[r2SCAN+SOC] Hf5Nb3CN7 in Pm, neutral Nb monovacancy (VNb) (site 2 of 3), 32-atom cell, from the pure elements (remark: doubtful: it includes the strain energy of another functional's geometry): formation energy E_f = 1.60 eV
[SevenNet-l3i5 (machine-learned potential)] URhSn in P-62m, neutral Sn on the U site (SnU), 27-atom cell, from the pure elements: formation energy E_f = 0.21 eV
[r2SCAN meta-GGA] neptunium hexaboride (NpB6) in P4/mmm, neutral Np monovacancy (VNp), 28-atom cell, B-rich (remark: doubtful: it includes the strain energy of another functional's geometry): formation energy E_f = 0.19 eV
[r2SCAN meta-GGA] Ti2V2CrC5 in R3m, neutral C monovacancy (v_C) (next to 3 Cr and 3 Ti), 40-atom cell, from the pure elements (remark: doubtful): formation energy E_f = 0.47 eV
[r2SCAN meta-GGA] Ta4CN in C2/m, neutral Ta monovacancy (VTa) (next to 1 C and 2 N), 36-atom cell, from the pure elements: formation energy E_f = 3.20 eV
[r2SCAN+D3(BJ)-ATM] Y3Sc2InN6 in P-3m1, neutral N monovacancy (VN) (next to 3 Sc and 3 Y), 48-atom cell, from the pure elements: formation energy E_f = 3.97 eV
[rev-vdW-DF2] CaLa3Pt8 in R3m, neutral La on the Pt site (LaPt) (site 4 of 4), 48-atom cell, from the pure elements (remark: doubtful: it includes the strain energy of another functional's geometry): formation energy E_f = 3.00 eV
[SevenNet-0 (machine-learned potential)] L12 ZrAl3 in Pm-3m, neutral Zr vacancy, 32-atom cell, Al-rich: formation energy E_f = 0.53 eV
[SevenNet-l3i5 (machine-learned potential)] GaAl4PSb4 in Cm, neutral Al on the Sb site (AlSb) (next to 3 Al and 1 Ga), 30-atom cell, from the pure elements: formation energy E_f = 1.42 eV
[PET-OMat-S (machine-learned potential)] InGa3P2As2 in P3m1, neutral Ga on the In site (GaIn), 32-atom cell, from the pure elements: formation energy E_f = -0.38 eV
[MACE-MPA-0 (machine-learned potential)] La3Rh4Ga2 in C2/m, neutral Rh vacancy (next to 3 Ga, 4 La and 3 Rh), 27-atom cell, from the pure elements: formation energy E_f = 1.20 eV
[r2SCAN meta-GGA] Y9In3O2 in P-3m1, neutral Y monovacancy (VY) (14-fold site), 28-atom cell, from the pure elements: formation energy E_f = 0.98 eV
[vdW-DF-cx] Pt2NiCuAl6 in P3m1, neutral native Pt interstitial (Pt_i), 30-atom cell, from the pure elements (remark: doubtful: it includes the strain energy of another functional's geometry): formation energy E_f = -1.67 eV
[DFT (PBEsol)] ordered Zr0.8Ti0.2N in I4/m, neutral native N interstitial (N_i), 30-atom cell, from the pure elements: formation energy E_f = 2.46 eV
[DFT (PBEsol)] Cu2HgSnSe3Te in Cm, neutral Sn on the Hg site (SnHg), 32-atom cell, from the pure elements: formation energy E_f = 0.51 eV
[rVV10] Mo5S6Se4 in Cm, neutral S-on-Mo antisite (next to 5 S and 1 Se), 30-atom cell, from the pure elements: formation energy E_f = 5.44 eV
[r2SCAN meta-GGA] La2AlSi in Pmc21, neutral Al-on-La antisite (7-fold site), 32-atom cell, from the pure elements: formation energy E_f = 2.07 eV
[mBEEF] Mg2Cd2S3Te in Cmmm, neutral Cd-on-Mg antisite, 32-atom cell, from the pure elements (remark: doubtful: it includes the strain energy of another functional's geometry): formation energy E_f = 1.67 eV
[SevenNet-l3i5 (machine-learned potential)] potassium calcium trichloride (KCaCl3) in Cmcm, neutral Ca monovacancy (VCa), 30-atom cell, from the pure elements (remark: doubtful: the cell, or its vacuum, may be too small for this result): formation energy E_f = 8.09 eV
[DFT (PBEsol)] Pt5TlAs in P4/mmm, neutral Tl vacancy, 28-atom cell, from the pure elements: formation energy E_f = 1.72 eV
[MS0] YSc4Ir5 in P4/mmm, neutral Sc monovacancy (VSc) (14-fold site), 40-atom cell, from the pure elements (remark: doubtful: it includes the strain energy of another functional's geometry): formation energy E_f = 4.52 eV
[HSE06 hybrid DFT] Sc4PdZnAl2 in R-3m, neutral Zn-on-Sc antisite (next to 4 Al, 1 Pd and 3 Zn), 32-atom cell, from the pure elements (remark: doubtful: it includes the strain energy of another functional's geometry): formation energy E_f = 0.91 eV
[SevenNet-0 (machine-learned potential)] lutetium oxyselenide (Lu2O2Se) in P6_3/mmc, neutral native Lu interstitial (Lu_i), 30-atom cell, from the pure elements: formation energy E_f = 3.20 eV
[DFT (PBEsol)] Y2ScGa9 in P4/mmm, neutral native Y interstitial (Y_i), 24-atom cell, from the pure elements (remark: doubtful): formation energy E_f = 1.77 eV